Calculated properties

## HfVMo in No. 74
r²SCAN results
bulk modulus: 184 GPa